crystal; symmetry; theory; 300 K effective moment of the f-block ion in the free-ion limit [μ_B]
zircon-type ytterbium orthovanadate; -; the free ion's multiplets; 4.5
PrAuPb; P63/mmc; the free ion's multiplets; 3.6
Li10Sm2Zn3; I4/mmm; the free ion's multiplets; 1.6
URuB4; Cmmm; the free ion's multiplets; 3.7
RbEuV2O7; R3; the free ion's multiplets; 3.1
EuAl(BO3)2; R-3; the free ion's multiplets; 3.1
EuGaAlS4; Ama2; the free ion's multiplets; 7.9